| formula | symmetry | case | measured | method | remark | result |
|---|---|---|---|---|---|---|
| Sr3CaB8O16 | P-1 | - | - | r²SCAN | - | volume 11.1 Å³/atom |
| tetragonal CuRe8Si5 | P4/mmm | - | - | r²SCAN | - | bulk elastic modulus 304 GPa |
| orthorhombic Zr6S | F222 | (001) surface | - | r²SCAN | - | E_surf 1.41 J/m2 |
| hexagonal CsIBr2 | P63/mmc | - | - | HSE06+D3 | - | E_form -1.02 eV atom⁻¹ |
| orthorhombic AlPtTa | Pnma | treated as non-magnetic | - | HSE06 | - | ρ 14.25 g/cm^3 |
| monoclinic Al4Ga3AgTl2S12 | P21 | temperature: 300 | - | Boltzmann equation in r²SCAN | - | r2SCAN BTE lattice thermal conductivity at room temperature, averaged over x, y and z 0.44 W/m·K; lowest directional κ_L at room temperature (r2SCAN, phonon BTE) 0.34 W/m·K; r2SCAN Boltzmann-transport lattice thermal conductivity anisotropy (highest/lowest direction) at room temperature 1.64; mean fractional phonon linewidth ⟨Γ/ω⟩ at room temperature from r²SCAN 4.3 %; r2SCAN coherence fraction κ_C/(κ_P + κ_C) at room temperature 50 % |
| rhombohedral TaCu3Te3Se | R3m | - | - | r²SCAN | - | magnetic moment 0.00 μB per atom |
| tetragonal ZnSiSb2 | I-42d | - | - | r²SCAN | - | E_form -0.03 eV atom⁻¹ |
| cubic WTeI | F-43m | - | - | r²SCAN+rVV10 | - | ρ 8.99 g/cm^3; energy above the lowest-energy combination of other phases 133 meV/atom; cohesion energy 4.15 eV atom⁻¹ |
| orthorhombic SiO2 | P212121 | - | SiO2 (phase not stated): density 2.6 g/cm³ (298 K), cohesive energy 433 kcal/mol | r²SCAN | - | ρ 2.22 g/cm^3; energy above the lowest-energy combination of other phases 10 meV/atom; cohesion energy 6.46 eV atom⁻¹ |
| hexagonal Zr5Si3O | P63/mcm | - | - | Meep, on r²SCAN | - | image contrast of the mask's dense lines 95.0 %; best focus (BF) difference between two pitches on the photomask 5.7 nm |
| rhombohedral Zr7Sr2O16 | R-3 | - | - | r²SCAN | - | optical dielectric constant 4.47; lowest Γ-point optical vibrational wavenumber 107 cm⁻¹; maximum phonon frequency ω_max at Γ (with NAC) 774 cm⁻¹; average frequency of the IR-active modes 264 cm⁻¹ |
| MgSnAsP | I212121 | - | - | HSEsol | - | optical dielectric constant 8.55; lowest Γ-point optical vibrational wavenumber 78 cm⁻¹; maximum phonon frequency ω_max at Γ (with NAC) 378 cm⁻¹ |
| Mg3H4O | R-3m | (01-15) surface | - | r²SCAN+rVV10 | - | E_surf 0.75 J/m2 |
| tetragonal HfSc4N5 | I4/m | - | - | r²SCAN | - | ρ(300 K) for 8 nm × 8 nm wire from r2SCAN 27.3 μΩ-cm |
| orthorhombic NiScHo | Pnma | - | - | r²SCAN | - | volume 20.5 Å³/atom |
| cubic Na8LiC3N15 | Pm-3m | - | - | r²SCAN | - | optical dielectric constant 2.56; frequency of the lowest-lying optical mode 70 cm⁻¹; maximum phonon frequency ω_max at Γ (with NAC) 2135 cm⁻¹; Pekar factor 1/ε_∞ − 1/ε_0 0.275 |
| triclinic Ta2CrMg2O8 | P-1 | - | - | r²SCAN+U with the gap of HSE06, with independent particles | - | 193 nm k value of the film 0.21; n_film(193 nm) 2.46 |
| cubic In7Cu3 | Im-3m | - | - | r²SCAN | - | magnetic moment 0.00 μB per atom |
| SmBiV2W2O12 | P21 | - | - | r²SCAN+U | 4f moments left out | magnetic moment 0.22 μB per atom |
| In11S16 | P-4m2 | - | - | anisotropic Eliashberg theory in r²SCAN | - | T_c (anisotropic Eliashberg, r2SCAN) 1.5 K |
| orthorhombic GaP | Pnnm | temperature: 300, bands: hse06, carriers: holes, doping: 19 | - | AMSET (r²SCAN's bands fitted to HSE06's, with spin-orbit coupling) | - | thermoelectric power from AMSET for 10¹⁹ holes/cm³ at room temperature 262 μV K⁻¹; p-type PF_max (AMSET, 300 K) 14.5 μW/(cm K²); peak thermoelectric power factor (PF) for holes along the most favorable axis calculated with AMSET at room temperature 19.2 μW/(cm K²); best-to-worst-axis S²σ ratio at room temperature from AMSET, at the hole concentration that maximises the best-axis S²σ 3.1; maximum p-type thermoelectric figure of merit at room temperature (assumed κ_L) 0.33 |
| tetragonal Pd2YB2C | I4/mmm | (101) surface | - | r²SCAN | - | WF 2.84 eV |
| BaTi4O9 | Pmmn | - | - | r²SCAN | - | electronic part of the relative permittivity at the r²SCAN level 5.21 |
| ScTiB4 | P6/mmm | spin-orbit: if heavy | - | r²SCAN | - | phonon-limited resistivity at room temperature along the most conductive direction (r2SCAN, with any spin-orbit correction) 6.75 μΩ-cm; maximum-to-minimum directional resistivity ratio from r2SCAN with any spin-orbit coupling correction 1.18; phonon-limited resistivity at 77 K from the Ziman formula (r2SCAN, including any spin-orbit correction) 0.16 μΩ-cm; temperature coefficient of the phonon-limited resistivity at room temperature 0.561 % per K; r2SCAN Drude scattering time τ of electrons at room temperature, including any SOC correction 24.2 fs; ħω_p (r2SCAN, incl. any SOC correction) 5.33 eV |
| cubic Ni2Ta3Ge | Fd-3m | - | - | r²SCAN | - | bulk elastic modulus 213 GPa |
| CrB-type VB | Cmcm | - | formation enthalpy -33.1 kcal/mol (298 K) | r²SCAN | - | E_form -0.92 eV atom⁻¹ |
| tetragonal MgGe | P4/mmm | (211) surface | - | r²SCAN | - | WF 3.73 eV |
| tetragonal CuNiCaP2 | I-4m2 | - | - | r²SCAN | - | ρ 5.09 g/cm^3; energy above the lowest-energy combination of other phases 5 meV/atom; cohesion energy 4.28 eV atom⁻¹; density of states at the Fermi energy 0.25 per eV per atom |
| cubic VTa3Sr4O12 | Im-3m | - | - | r²SCAN | - | transparency bandwidth above the lowest plasmon energy 0.22 eV; hyperbolic bandwidth 0.00 eV; chroma in the L*a*b* color space 44; lightness L* 41; a* (redness/greenness) 31; b* value 32 |
| MnNi4Al3 | Im-3m | (110) surface | - | r²SCAN | - | E_surf 1.80 J/m2 |
| rhombohedral NF3 | R3c | - | - | HSE06 | - | calculated minimum direct energy gap 9.05 eV |